First-principles data

With r2SCAN+rVV10, we obtain for monoclinic CuAl(001)/orthorhombic CaZrO₃(001), coincidence cell 2 (remark: this method failed a lab check: work of separation) an ideal work of separation (W_sep) of 1.53 J m⁻².
With r2SCAN+rVV10 with HSE06 band edges, we obtain for a defect chalcopyrite ZnAl₂Se₄(001)/SiO₂(001) [P4₁2₁2] heterostructure, coincidence cell 2 a VBO (ZnAl₂Se₄ − SiO₂) of 3.55 eV and a CBO (ZnAl₂Se₄ − SiO₂) of -0.773 eV.
Calculations on cubic BaTe(100)/X₁-La₂SiO₅(101̄) with r2SCAN+rVV10 yield an ideal work of separation (W_sep) of 0.676 J m⁻², a shortest interfacial contact distance of 2.67 Å and a dipole-induced potential shift at the interface of 0.217 eV.
With r2SCAN+rVV10 with HSE06 band edges, we obtain for a cubic GaSb(110)/hexagonal SrIn₂P₂(101̄2) heterostructure, coincidence cell 2 a VBO (GaSb − SrIn₂P₂) of -0.0194 eV and a CBO (GaSb − SrIn₂P₂) of -0.407 eV.